Computed values

Task: estimate the HSE result for Zn₇Be₂As₆ [P2₁, No. 4] (temperature: 300).
Answer: κ_ph at room temperature along the most thermally conductive direction, from the BTE at the HSE06 level 2.14 W/m-K, isotopically pure mean κ_L at room temperature (HSE06, BTE) 2.13 W/m-K, HSE06-BTE ratio of four-phonon to total scattering for heat-conducting modes at room temperature 6.2 %, thermal-conductivity-weighted median phonon mean free path at room temperature from HSE06 BTE calculations 61.7 nm, κ_lat (a axis, 300 K, HSE06 BTE) 2.12 W/m-K and κ_lat along the b axis at room temperature from the phonon Boltzmann equation in HSE06 2.13 W/m-K

Q: What does G0W0@r2SCAN give for AlSrSi₅ [Pnma, No. 62] (start: r²SCAN)?
A: The excited-electron lifetime at 2 eV from one-shot GW is 14.3 fs, the G0W0 electron inelastic scattering length at 2 eV is 5.4 nm and the G0W0 electron inelastic scattering length at 5 eV is 1.1 nm.

Q: What does r2SCAN+rVV10 give for PbTe3 [P4/mmm]?
A: The E_form is -0.18 eV per atom.

Task: estimate the r²SCAN result for Pd₂Si [Pnma, No. 62].
Answer: bulk modulus 185 GPa